DFT results

The reaction HBr(g) → HBr(surface, split or whole) on initially bare hexagonal La2O3(0001), after adsorbing 3.3 HBr per nm² (1.20 nm² cell) was studied in r2SCAN+rVV10 (remark: not checked against measurements; a rebuilt layer, which a real surface needn't reach), where its cumulative average reaction energy up to this coverage, starting from zero equals -2.47 eV and its mean energy of reaction for raising the coverage from 1.7 per nm² to this value equals -2.72 eV.
Within r2SCAN meta-GGA, wurtzite GaN containing 16.7 at.% indium relative to total cations ((0001) film with εxx = εyy = +2% in the film plane, one Ga40In8N48 SQS supercell, all dipoles reversed together via the layered hexagonal structure) (remark: the same calculation in r2SCAN+rVV10 missed its lab check; real films switch at far lower fields) is found to have a forward-switching intrinsic Ec, from the steepest gradient of the energy–polarization path of 36.9 MV/cm and an intrinsic switching field from the maximum slope of the energy path, backward of 36.9 MV/cm.
Within ωB97X-D3(BJ), the transition state of the gas-phase ligand exchange Rh(acac)(cod) + SiH(CH3)3 → RhH(cod) + Si(CH3)3(OC(CH3)(CHC(CH3)(O))) (singlet path; acac: acetylacetonate, cod: 1,5-cyclooctadiene) is found to have a Rh-O distance (breaking bond) of 2.11 Å, a Mayer bond order of the breaking Rh–O bond of 0.38, a Si-H distance (breaking bond) of 1.62 Å, a Mayer bond order of the breaking Si–H bond of 0.56, a r(Rh–H) for the bond being formed of 1.67 Å and a Mayer bond order of the forming Rh-H bond of 0.39.
An H atom (of a hydroxyl; nearest O at 0.967 and 2.77 Å; its O has Zn at 1.95 Å (which has 4 O), Zn at 2.03 Å (4 O)) at interstitial H (charge -1; as a hydroxyl; nearest metals Zn at 2.5 Å, Zn at 2.5 Å, Zn at 3.3 Å, Zn at 3.4 Å and Zn at 3.6 Å) in gallium zinc oxide (amorphous, 1 Ga per 5 Zn) was studied in LAK on r2SCAN geometries (remark: such values missed their lab check, which had only other elements; a learned potential made the glass; it may ionize in a larger cell; metals trap two of the electrons, and in HSE06 such forms are almost never as stable as charge +1), where its ²H QCC (C_Q) equals 0.302 MHz and its EFG asymmetry parameter η equals 0.07.